Calculations on a sheet of WSSe with DFT (PBEsol) (remark: doubtful) yield an electron affinity of 3.97 eV. With HSE06@PBE, we obtain for a (110) slab of cadmium sulfide (around 15 angstroms thick, outermost sulfur swapped out for selenium) an electron affinity of 4.34 eV. Calculations on the CsCNS (100) surface (Pnma) (4.1 Å slab) with HSE06@PBE yield an electron affinity of 1.40 eV. With PBE+D3(BJ), we obtain for the ordered HgSe0.5Te0.5 (11-20) surface (P3m1) (6.7 Å slab) an electron affinity of 3.98 eV.